First-principles data

Q: What does DFT (PBEsol) give for orthorhombic Ti₂GeO₂ (Pmmn, No. 59)?
A: The enthalpy of formation is -2.17 eV/atom.

Q: What does r2SCAN+U give for CuNb2O6 (Pbcn)?
A: The enthalpy of formation is -2.51 eV/atom.

Q: What does DFT (r2SCAN) give for Sr2IrSiSe6 (P21)?
A: The enthalpy of formation is -1.19 eV/atom.

Task: estimate the DFT (r2SCAN) result for hexagonal TiCsF₃ (P-6m2, No. 187).
Answer: enthalpy of formation -3.08 eV/atom

Task: estimate the DFT (r2SCAN) result for CuCo2Se2 (P-4m2).
Answer: enthalpy of formation -0.05 eV/atom

Task: estimate the DFT (r2SCAN) result for Ba2La2NbAs5 (P21/m).
Answer: enthalpy of formation -1.37 eV/atom

Q: What does r2SCAN+U give for ZnFeMoO4 (Imma)?
A: The enthalpy of formation is -1.79 eV/atom.

Q: What does DFT (r2SCAN) give for L12 Ni₃Co (Pm-3m, No. 221)?
A: The enthalpy of formation is 0.02 eV/atom.

Q: What does DFT (r2SCAN) give for rhombohedral Al₃OF₇ (R3, No. 146)?
A: The enthalpy of formation is -3.63 eV/atom.

Measurements on V4O7 (P-1) find a formation enthalpy of -635 kcal/mol (298 K).
Q: What does r2SCAN+U give for V4O7 (P-1)?
A: The enthalpy of formation is -2.51 eV/atom.

Task: estimate the DFT (r2SCAN) result for tetragonal ReWB₂ (I4₁md, No. 109).
Answer: enthalpy of formation -0.21 eV/atom

Task: estimate the r2SCAN+rVV10 result for orthorhombic Cu₂LiRbCl₄ (I222, No. 23).
Answer: enthalpy of formation -1.40 eV/atom

Q: What does DFT (r2SCAN) give for tetragonal BeNi₄Mn₂Ba₂SiAs₄ (I4/mmm, No. 139)?
A: The enthalpy of formation is -0.75 eV/atom.

Task: estimate the DFT (r2SCAN) result for Ni3Ge2 (P-6m2) (no spin).
Answer: enthalpy of formation -0.22 eV/atom

Q: What does r2SCAN+rVV10 give for orthorhombic InNi₃P₅ (Pmn2₁, No. 31)?
A: The enthalpy of formation is -0.38 eV/atom.

Task: estimate the DFT (r2SCAN) result for Sr2Y2CP2 (Pnma).
Answer: enthalpy of formation -0.99 eV/atom